layered hexagonal (held flat) GaN with Zn on 16.7% of the cation sites and Sn on 16.7% of the cation sites, stress-free, one quasi-random Ga32Zn8Sn8N48 cell
functional: r2SCAN
remark: not checked against measurements
energy relative to the wurtzite phase: 394.0 meV per formula unit

Li/Sc co-doped rocksalt ZnO with 16.7% Li and 16.7% Sc on the cation sites, unstressed, disorder represented by a single Zn32Li8Sc8O48 quasirandom cell
functional: r2SCAN
remark: the same calculation in r2SCAN+rVV10 missed its lab check
energy relative to the wurtzite phase: -10.8 meV per formula unit

zinc-blende-type AlN alloyed with In and La at cation fractions of 12.5% and 12.5%, respectively, unstressed, disorder represented by a single Al36In6La6N48 quasirandom cell
functional: PBEsol
remark: not checked against measurements
energy relative to the wurtzite phase: 46.4 meV per formula unit

zinc-blende-type AlN alloyed with Li and V at cation fractions of 8.33% and 8.33%, respectively, unstressed, disorder represented by a single Al40Li4V4N48 quasirandom cell
functional: HSE06 on r²SCAN+rVV10 geometries
remark: not checked against measurements; a structure wasn't relaxed in its final electronic state; a structure has almost no gap, so the k-mesh may be too coarse; an electronic state is unsure
energy relative to the wurtzite phase: -6.7 meV per formula unit

zinc-blende-type GaN alloyed with Li and Zr at cation fractions of 8.33% and 16.7%, respectively, unstressed, disorder represented by a single Ga36Zr8Li4N48 quasirandom cell
functional: HSE06 on r²SCAN+rVV10 geometries
remark: not checked against measurements
energy relative to the wurtzite phase: 86.3 meV per formula unit

layered hexagonal (held flat) AlN with C on 4.17% of the anion sites and O on 4.17% of the anion sites, supercell of Al48C2N44O2, σ_ij = 0 for all components
functional: r²SCAN+rVV10
remark: not checked against measurements
energy relative to the wurtzite phase: 203.2 meV per formula unit

layered hexagonal (held flat) AlN with Ga on 12.5% of the cation sites and Gd on 12.5% of the cation sites, stress-free, one quasi-random Al36Ga6Gd6N48 cell
functional: PBEsol
remark: not checked against measurements
energy relative to the wurtzite phase: 224.3 meV per formula unit

rock salt GaN with Sr on 4.17% of the cation sites and Zr on 4.17% of the cation sites, stress-free, one quasi-random Ga44Sr2Zr2N48 cell
functional: r²SCAN+rVV10
remark: this method missed its lab check
energy relative to the wurtzite phase: 762.2 meV per formula unit

zinc-blende-type AlN alloyed with Mg and Zr at cation fractions of 25% and 25%, respectively, unstressed, disorder represented by a single Al24Mg12Zr12N48 quasirandom cell
functional: r2SCAN
remark: not checked against measurements
energy relative to the wurtzite phase: -31.5 meV per formula unit

ZnO:Al with compensating cation vacancies, layered hexagonal with the layers fixed flat, cation-site fractions 8.33% Al and 4.17% vacant, unstressed, disorder represented by a single Zn42Al4O48 quasirandom cell
functional: HSE06 on r²SCAN+rVV10 geometries
remark: not checked against measurements
energy relative to the wurtzite phase: 103.7 meV per formula unit

planar-constrained hexagonal h-Zn0.67Mg0.33O with 4.17% of the cations replaced by Be, unstressed, disorder represented by a single Zn30Mg16Be2O48 quasirandom cell
functional: r²SCAN+rVV10
remark: not checked against measurements
energy relative to the wurtzite phase: 58.4 meV per formula unit

rocksalt-structured ZnO with substitutional Ca at a cation fraction of 16.7%, unstressed, disorder represented by a single Zn40Ca8O48 quasirandom cell
functional: r²SCAN+rVV10
remark: this method missed its lab check
energy relative to the wurtzite phase: 79.8 meV per formula unit